Simulation summary

With r2SCAN+rVV10, we obtain for half-Heusler PtSbTi an E_form of -0.72 eV per atom.

With r2SCAN+U, we obtain for monoclinic NiO5RhSc (P2_1/c, #14) an E_form of -1.83 eV per atom.

Calculations on La2SiOSe4 (P21) (no spin) with r2SCAN+rVV10 yield an E_form of -2.10 eV per atom.

Calculations on orthorhombic CoInIrS4 (Imma, #74) with r2SCAN+rVV10 yield an E_form of -0.57 eV per atom.

Calculations on tetragonal GeHf2O2 (I4/mmm, #139) with r²SCAN yield an E_form of -2.36 eV per atom.

With r²SCAN, we obtain for Nb2F (C2/m) (no spin) an E_form of -1.35 eV per atom.

With r²SCAN, we obtain for cubic ordered Sc0.75Al0.25N (I-43m, #217) an E_form of -1.91 eV per atom.

With r2SCAN+rVV10, we obtain for CuFe2O2F4 (P42/mnm) an E_form of -2.02 eV per atom.

With r2SCAN+rVV10, we obtain for monoclinic diphosphorus triselenide (P2Se3) (P2_1/c, #14) an E_form of -0.07 eV per atom.

Calculations on triclinic Ba2HfNbTe6 (P1, #1) with r²SCAN yield an E_form of -1.25 eV per atom.

Calculations on rhombohedral CuGaNi4TaZn3 (R3m, #160) with r²SCAN yield an E_form of -0.25 eV per atom.

Calculations on orthorhombic BaMg2Te3 (Cmcm, #63) with r²SCAN yield an E_form of -1.35 eV per atom.